Calculated properties

Si2H4O2SSe (No. 7) | rVV10 | hole mass (harmonic mean over directions): 4.477 m_e
C21H12OSe2 (No. 13) | r2SCAN+rVV10 | hole mass (harmonic mean over directions): 1.230 m_e
MgHf2O5 (No. 63) | DFT (PBEsol) (remark: doubtful) | hole mass (harmonic mean over directions): 1.005 m_e
La2PbI2 (No. 166), (001) in-plane biaxial strain of -0.5% | rev-vdW-DF2 (remark: doubtful: the gap is so narrow that the bands may be inverted) | hole mass (harmonic mean over directions): 0.619 m_e
ZnIn4P4Se (No. 160), (0001) in-plane biaxial strain of +0.8% | DFT-LDA | hole mass (harmonic mean over directions): 0.123 m_e
Cs2AuH5 (No. 107), (001)-plane biaxial strain: -3%, cell clamped out of plane | PBEsol+D4 | hole mass (harmonic mean over directions): 1.029 m_e | energy relative to the unstrained cell: 3.494 meV/atom | mean in-plane stress, positive in tension: -0.926 GPa
SiO2 (P21/c), -1.5% biaxial strain in the (100) plane | rev-vdW-DF2 | hole mass (harmonic mean over directions): 2.726 m_e
Cd2TeSO8 (No. 115), under 0.5 GPa | r2SCAN meta-GGA (remark: doubtful: the cell may not be fully relaxed) | hole mass (harmonic mean over directions): 5.179 m_e